DFT results

When the (110) surface of PdTl2 (I4/mcm) (sites: 1) is calculated with RPA, on RPBE's structures (remark: relaxed again to a volume 9% larger than its try's), the C adsorption energy (RPA) is 3.90 eV.
When the (001) facet of Pt7SnSi2 (I4/mmm, #139) (sites: 1) is calculated with RPA, on RPBE's structures, the C adsorption energy (RPA) is 1.35 eV, the O adsorption energy (RPA) is 0.99 eV and the E_ads(C) − E_ads(O) (RPA) is 0.37 eV.
We ran RPA, on RPBE's structures on the (10-11) surface of Pd3Se2 (R32) (sites: 1) and found that its C adsorption energy (RPA) is 3.12 eV.